Within DFT-r2SCAN, diplatinum silicide (P-62m) is found to have a 5d-projected local density of states at the Fermi level per eV per platinum atom of 0.13 and a 3p-projected local density of states at the Fermi level per eV per silicon atom of 0.18. YCu6Al5 (Fddd) was studied in DFT-r2SCAN, where its mean Bader charge on yttrium atoms equals 1.63 e, its mean Bader charge on copper atoms equals -1.28 e and its mean Bader charge on aluminum atoms equals 1.21 e. C14H12N2O3S (P-1) was studied in r2SCAN+rVV10, where its splitting of the top two valence bands equals 0.07 eV. Within DFT-r2SCAN, HfCr3Pt12 (P4/mmm) is found to have a theoretical band gap of 0.00 eV. CuCd2NpO6 (C2/m) was studied in r2SCAN+U, where its absolute local spin moment on Cu including SOC equals 0.67 μ_B and its absolute local spin moment on Np including SOC equals 0.94 μ_B. Ca2AgTaO6 (P21/m) was studied in DFT-r2SCAN, where its C11 equals 197 GPa, its C12 equals 63.6 GPa, its C13 equals 105 GPa, its C22 equals 280 GPa, its C23 equals 75.9 GPa and its C33 equals 181 GPa. NiV2O4(SeO3)2 (P-1) was studied in r2SCAN+U, where its electric field gradient Vzz at Ni equals 2.13 ×10²¹ V/m², its asymmetry parameter of the electric field gradient at Ni equals 0.06, its absolute value of the nuclear quadrupole coupling constant of nickel equals 8.33 MHz, its Ni NQR frequency ν_NQR (highest line) equals 4.17 MHz, its electric field gradient Vzz at V equals 4.82 ×10²¹ V/m² and its asymmetry parameter of the electric field gradient at V equals 0.82. Ca2BiVO6 (Cmc21) was studied in r2SCAN shifted to the HSE06 gap, where its na(589 nm) equals 2.05, its nb(589 nm) equals 2.02 and its c-axis refractive index at 589 nm equals 2.12. Within DFT-r2SCAN, Cr2GeN (Cmcm) is found to have a 3d-projected local density of states at the Fermi level per eV per chromium atom of 1.05, a 4s-projected local density of states at the Fermi level per eV per germanium atom of 0.047, a 4p-projected local density of states at the Fermi level per eV per germanium atom of 0.35 and a 2p-projected local density of states at the Fermi level per eV per nitrogen atom of 0.16. Within DFT-r2SCAN, PdAu2Zn2 (R-3m) is found to have a reflectance at 450 nm of 47 %, a reflectance at 550 nm of 73 %, a reflectance at 633 nm of 77 % and a reflectance at 650 nm of 77 %. YFe5B2 (Immm) was studied in DFT-r2SCAN, where its C44 equals 90.2 GPa, its C55 equals 159 GPa and its C66 equals 142 GPa. Y2ScSe3 (Immm) was studied in DFT-r2SCAN, where its absorption cross section per unit volume of a small sphere in water from 400 to 700 nm equals 48 μm²/μm³ and its absorption cross section per unit volume of a small sphere in water from 700 to 1350 nm equals 7.8 μm²/μm³.